TiWSi [Fmmm] by r2SCAN -> calculated energy gap 0.00 eV